First-principles data

At the PET-MAD-S 1.6 (machine-learned potential) level, Cu2ZnSiS2Se2 (Fmm2) (remark: without LO-TO splitting) shows a highest Γ-point phonon frequency of 443 cm^-1.
According to DFT-PBEsol, Ac4Se3STe2 (Cm) (under uniaxial strain of +1% in the [010] direction, other dimensions fixed) (remark: without LO-TO splitting) has a highest Γ-point phonon frequency of 224 cm^-1.